Ir(111), with a quarter layer of O in fcc hollows (2×2), after adsorbing 15.7 Cl per nm², removal of one surface atom as IrCl3(g), 1.02 nm² cell
functional: r2SCAN+rVV10
remark: not checked against measurements; a rebuilt layer, which a real surface needn't reach; an upper bound; r2SCAN+rVV10's magnetism here may be an artefact
minimum removal energy over the sites sampled, any ligands coming from the surface: 2.83 eV